Calculated properties

formula; system; method; remark; reactant complex energy with respect to the isolated molecule and the empty glass [eV]
Al2SiO5 glass; reaction Si-O + HF → Si-F + H-O of one molecule with one Si-O bond, for one 1.58 Å Si–O bond chosen for a low-energy transition state, attacked Si bonded to 4 O, leaving O bonded to 1 Si and 1 Al with a bond angle of 142°; r2SCAN+rVV10; "not checked against measurements; a learned potential made the glass; the search is unsure in glasses with a metal"; -0.77
amorphous SiO2 with one OH group per six Si atoms (Si36O75H6 model); reaction Si-O + HF → Si-F + H-O of one molecule with one Si-O bond, single reaction site picked for a low TS: breaking bond 1.64 Å, first shell of attacked Si 4 O, first shell of leaving O 2 Si, angle at leaving atom 120°; rev-vdW-DF2 on r2SCAN+rVV10 geometries; "not checked against measurements; the glass is a bond-switching model; counted from a lower form of the glass"; -0.49
methyl-terminated OSG (SiCOH) with Me/Si = 1.0 (Si22C22O33H66 cell); reaction Si-O + HF → Si-F + H-O of one molecule with one Si-O bond, for one representative 1.62 Å Si–O bond, attacked Si coordinated by 3 O and 1 C, leaving O by 2 Si, Si–O–Si angle 150°; PBE0-D3(BJ) on r2SCAN+rVV10 geometries; "not checked against measurements; the glass is a bond-switching model"; -0.44
phosphosilicate glass with one P to eight Si (modelled as Si32P4O74); reaction P-O + HCl → P-Cl + H-O of one molecule with one P-O bond, at one 1.58 Å bond picked for a low product, with the attacked P bonded to 4 O, and the leaving O to 1 P and 1 Si at an angle of 143° to the bond; PBE0-D3(BJ) on r2SCAN+rVV10 geometries; "not checked against measurements; the glass is a bond-switching model"; -0.08
amorphous SiBCN with 8% H (modelled as Si28B24N54C8H10); reaction Si-C + H2O → Si-OH + H-C of one molecule with one Si-C bond, at one 1.81 Å bond picked as typical, with the attacked Si bonded to 2 N and 2 C, and the leaving C to 2 B and 2 Si at angles of 81°, 104° and 132° to the bond; r2SCAN+rVV10; "not checked against measurements; the glass is a bond-switching model; this glass's gap and easiest reactions may be those of defects"; -0.73
Si2N2O glass; reaction Si-N + HBr → Si-Br + H-N of one molecule with one Si-N bond, one reaction site chosen for its low-lying saddle point, scissile bond 1.73 Å, target Si with a first shell of 1 O and 3 N, leaving N shared by 3 Si at 93° and 156° to the scissile bond; rev-vdW-DF2 on r2SCAN+rVV10 geometries; "not checked against measurements; a learned potential made the glass"; 0.66
amorphous SiO2; reaction Si-O + NH3 → Si-NH2 + H-O of one molecule with one Si-O bond, at one 1.61 Å bond picked as typical, with the attacked Si bonded to 4 O, and the leaving O to 2 Si at an angle of 158° to the bond; r2SCAN on r2SCAN+rVV10 geometries; "not checked against measurements; a learned potential made the glass; other bonds change too"; -0.41
carbon-doped oxide (SiCOH) with two CH3 for every three Si (amorphous Si27C18O45H54 model); reaction Si-O + HCl → Si-Cl + H-O of one molecule with one Si-O bond, scission of a representative 1.62 Å bond, with 4 O around the attacked silicon and 2 Si subtending 139° at the leaving oxygen; r2SCAN on r2SCAN+rVV10 geometries; "not checked against measurements; the glass is a bond-switching model"; -0.19
La2Si2O7 glass; reaction Si-O + H2O → Si-OH + H-O of one molecule with one Si-O bond, at one 1.61 Å bond chosen for a low-energy saddle point, where the Si under attack has 4 O neighbours and the leaving O has 1 Si and 2 La, its other bonds lying at 115° and 144° to this one; rev-vdW-DF2 on r2SCAN+rVV10 geometries; "not checked against measurements; a learned potential made the glass; other bonds change too; the search is unsure in glasses with a metal"; -0.29
amorphous SiC:H with a hydrogen content of 42 at.% (simulation cell Si40C44H60); reaction Si-Si + HCl → Si-Cl + H-Si of one molecule with one Si-Si bond, one representative reaction site, Si(a)–Si(b) = 2.4 Å, attacked Si(a) bonded to 1 H, 1 C, 2 Si, leaving Si(b) bonded to 3 C, 1 Si, ∠Si(a)–Si(b)–X = 89°, 111°, 119°; rev-vdW-DF2 on r2SCAN+rVV10 geometries; "not checked against measurements; the glass is a bond-switching model"; -0.18
carbon-bridged OSG (SiCOH) with bridging CH2:O = 1:3 (model Si32C16O48H32); reaction Si-O + NH3 → Si-NH2 + H-O of one molecule with one Si-O bond, for one representative 1.64 Å Si–O bond, attacked Si coordinated by 2 O and 2 C, leaving O by 2 Si, Si–O–Si angle 131°; r2SCAN on r2SCAN+rVV10 geometries; "not checked against measurements; the glass is a bond-switching model"; -0.07
Ta2O5 glass; reaction Ta-O + H2O → Ta-OH + H-O of one molecule with one Ta-O bond, scission of a representative 1.81 Å bond, with 5 O around the attacked tantalum and 2 Ta subtending 141° at the leaving oxygen; rev-vdW-DF2 on r2SCAN+rVV10 geometries; "not checked against measurements; a learned potential made the glass; other bonds change too; the search is unsure in glasses with a metal"; -0.18
amorphous fluorinated silicon oxide (SiOF) with 7 at.% fluorine (simulation cell Si36F8O68); reaction Si-O + HCl → Si-Cl + H-O of one molecule with one Si-O bond, single reaction site picked for a low TS: breaking bond 1.62 Å, first shell of attacked Si 4 O, first shell of leaving O 2 Si, angle at leaving atom 131°; r2SCAN+rVV10; "not checked against measurements; the glass is a bond-switching model"; -0.37
a-SiOₓ (x = 1.5, Si44O66 model); reaction Si-O + HF → Si-F + H-O of one molecule with one Si-O bond, at one 1.65 Å bond picked for a low product, with the attacked Si bonded to 2 O and 2 Si, and the leaving O to 2 Si at an angle of 153° to the bond; r2SCAN on r2SCAN+rVV10 geometries; "not checked against measurements; the glass is a bond-switching model"; -0.29
BPSG (Si28B6P4O75 model, Si:B:P = 14:3:2); reaction P=O + H2O → P(OH)-OH of one molecule with one P=O bond, for one 1.45 Å P=O bond chosen for a low-energy transition state, attacked P bonded to 4 O, double-bonded O to 1 P; r2SCAN+rVV10; "not checked against measurements; the glass is a bond-switching model; other bonds change too"; -0.07
amorphous SiCN:H with a hydrogen content of 39 at.% (simulation cell Si36N22C28H54); reaction Si-H + H2 → Si-H + H2 of one molecule with one Si-H bond, attack at Si with 1 H, 1 N and 2 C nearest neighbors, breaking a typical 1.48 Å bond to H, itself attached to 1 Si; r2SCAN+rVV10; "not checked against measurements; the glass is a bond-switching model"; -0.13
ZrO2 glass; reaction Zr-O + H2 → Zr-H + H-O of one molecule with one Zr-O bond, one bond chosen for a low-lying TS, d(Zr–O) = 2.07 Å, ∠Zr–O–Zr = 126° and 129° from this bond, 6 O on the attacked Zr, 3 Zr on the leaving O; PBE0-D3(BJ) on r2SCAN+rVV10 geometries; "not checked against measurements; a learned potential made the glass; other bonds change too; the search is unsure in glasses with a metal"; 0.44
GeO2 glass; reaction Ge-O + H2 → Ge-H + H-O of one molecule with one Ge-O bond, single site chosen for a low-energy TS and product: bond length 1.77 Å, Ge under attack bound to 4 O, departing O bound to 2 Ge with a bond angle of 114°; PBE0-D3(BJ) on r2SCAN+rVV10 geometries; "not checked against measurements; a learned potential made the glass"; 0.19
organosilica glass (SiCOH) with Si:CH3 = 3:1 (model composition Si30C10O55H30); reaction Si-CH3 + HF → Si-F + CH4 of one molecule with one Si-CH3 bond, attack on Si bonded to 3 O and 1 C, cleaving one typical 1.84 Å bond to C that carries 3 H and 1 Si, at 111°, 111° and 111° to that bond; PBE0-D3(BJ) on r2SCAN+rVV10 geometries; "not checked against measurements; the glass is a bond-switching model"; -0.50
amorphous silicon nitride with 20 at.% incorporated H (SiN:H, simulated as Si44N62H26); reaction Si-H + HBr → Si-Br + H2 of one molecule with one Si-H bond, at one Si–H bond of length 1.48 Å chosen for an energetically low product, with nearest neighbours 1 H and 3 N for the attacked atom and 1 Si for the leaving atom; rev-vdW-DF2 on r2SCAN+rVV10 geometries; "not checked against measurements; the glass is a bond-switching model"; -0.74
amorphous Hf2Si2O5N2; reaction Si-N + NH3 → Si-NH2 + H-N of one molecule with one Si-N bond, at one 1.69 Å bond picked as typical, with the attacked Si bonded to 2 O and 2 N, and the leaving N to 3 Si at angles of 120° and 151° to the bond; rev-vdW-DF2 on r2SCAN+rVV10 geometries; "not checked against measurements; a learned potential made the glass; other bonds change too; the search is unsure in glasses with a metal"; -1.48
borosilicate glass with four B to 15 Si (modelled as Si30B8O72); reaction B-O + H2O → B-OH + H-O of one molecule with one B-O bond, at one 1.36 Å bond picked as typical, with the attacked B bonded to 3 O, and the leaving O to 1 B and 1 Si at an angle of 125° to the bond; r2SCAN+rVV10; "not checked against measurements; the glass is a bond-switching model"; -0.44
Na2Si2O5 glass; reaction Na-O + H2O → Na-OH + H-O of one molecule with one Na-O bond, attack at Na in 6-fold O coordination, breaking a typical 2.2 Å bond to O, which has 1 Si and 3 Na nearest neighbors and bond angles of 93°, 103° and 124° with that bond; rev-vdW-DF2 on r2SCAN+rVV10 geometries; "not checked against measurements; a learned potential made the glass; other bonds change too; the search is unsure in glasses with a metal"; -0.67
HfO2 glass; reaction Hf-O + H2 → Hf-H + H-O of one molecule with one Hf-O bond, at one representative 2.17 Å Hf–O bond, attacked Hf coordinated by 7 O, leaving O by 4 Hf at 101°, 106° and 130° to that bond; PBE0-D3(BJ) on r2SCAN+rVV10 geometries; "not checked against measurements; a learned potential made the glass; the search is unsure in glasses with a metal"; 0.30
HfSiO4 glass; reaction Hf-O + H2 → Hf-H + H-O of one molecule with one Hf-O bond, one typical site: 2.24 Å bond, attacked Hf with 6 O neighbors, leaving O with 1 Si and 2 Hf neighbors, angles to the bond 104° and 127°; r2SCAN+rVV10; "not checked against measurements; a learned potential made the glass; the search is unsure in glasses with a metal"; -0.08
LaAlO3 glass; reaction La-O + NH3 → La-NH2 + H-O of one molecule with one La-O bond, one typical site: 2.33 Å bond, attacked La with 7 O neighbors, leaving O with 1 Al and 2 La neighbors, angles to the bond 98° and 131°; r2SCAN+rVV10; "not checked against measurements; a learned potential made the glass; other bonds change too; the search is unsure in glasses with a metal"; 1.45
Zr2Al2O7 glass; reaction Al-O + NH3 → Al-NH2 + H-O of one molecule with one Al-O bond, for cleavage of one typical Al–O bond of length 1.96 Å, Al center bound to 5 O, departing O bound to 1 Al and 2 Zr, angles at O of 102° and 139° to the bond; r2SCAN on r2SCAN+rVV10 geometries; "not checked against measurements; a learned potential made the glass; other bonds change too; the search is unsure in glasses with a metal"; 1.47
amorphous Y2Si2O7; reaction Si-O + H2O → Si-OH + H-O of one molecule with one Si-O bond, at one 1.7 Å bond picked for a low product, with the attacked Si bonded to 4 O, and the leaving O to 2 Si and 1 Y at angles of 128° and 139° to the bond; r2SCAN on r2SCAN+rVV10 geometries; "not checked against measurements; a learned potential made the glass; other bonds change too; the search is unsure in glasses with a metal"; -0.06
HfAl2O5 glass; reaction Al-O + H2O → Al-OH + H-O of one molecule with one Al-O bond, at one 1.71 Å bond chosen for a low-energy saddle point, where the Al under attack has 4 O neighbours and the leaving O has 2 Al and 1 Hf, its other bonds lying at 123° and 128° to this one; PBE0-D3(BJ) on r2SCAN+rVV10 geometries; "not checked against measurements; a learned potential made the glass; other bonds change too; the search is unsure in glasses with a metal"; -0.39
amorphous SiCN:H with a hydrogen content of 21 at.% (simulation cell Si46N32C26H28); reaction Si-H + H2O → Si-OH + H2 of one molecule with one Si-H bond, for one reaction site picked to give a low-energy transition state, where H bonded to 1 Si is displaced from Si bonded to 1 H, 1 N and 2 C, breaking a 1.49 Å bond; r2SCAN on r2SCAN+rVV10 geometries; "not checked against measurements; the glass is a bond-switching model; this glass's gap and easiest reactions may be those of defects"; -0.64